At the r²SCAN with spin–orbit coupling level, valence-band holes in InN2H5F2 (space group P21/c) shows a Seebeck coefficient S at T = 300 K and doping concentration 1e+18 cm⁻³ of 667 μV K⁻¹, a Seebeck coefficient S at T = 300 K and doping concentration 1e+19 cm⁻³ of 469 μV K⁻¹, a Seebeck coefficient S at T = 300 K and doping concentration 1e+20 cm⁻³ of 273 μV K⁻¹ and a Seebeck coefficient S at T = 300 K and doping concentration 1e+21 cm⁻³ of 90 μV K⁻¹.
At the r²SCAN with spin–orbit coupling level, valence-band holes in SbSBr (space group Pnma) shows a Seebeck coefficient S at T = 900 K and doping concentration 1e+18 cm⁻³ of 783 μV K⁻¹, a Seebeck coefficient S at T = 900 K and doping concentration 1e+19 cm⁻³ of 585 μV K⁻¹, a Seebeck coefficient S at T = 900 K and doping concentration 1e+20 cm⁻³ of 389 μV K⁻¹ and a Seebeck coefficient S at T = 900 K and doping concentration 1e+21 cm⁻³ of 205 μV K⁻¹.
At the r²SCAN+U and HSE06 level, MoTiZrO6 (space group Pc) shows an elastic stiffness C44 of 104 GPa, an elastic stiffness C55 of 102 GPa, an elastic stiffness C66 of 209 GPa, an elastic stiffness C15 of -8.2 GPa, an elastic stiffness C25 of 2.2 GPa and an elastic stiffness C35 of -0.9 GPa.
According to r²SCAN, NdNaS2 (space group R-3m) has a one-dimensional r.m.s. amplitude of vibration of sodium atoms at 298 K of 0.140 angstrom, a one-dimensional r.m.s. amplitude of vibration of neodymium atoms at 298 K of 0.090 angstrom and a one-dimensional r.m.s. amplitude of vibration of sulfur atoms at 298 K of 0.095 angstrom.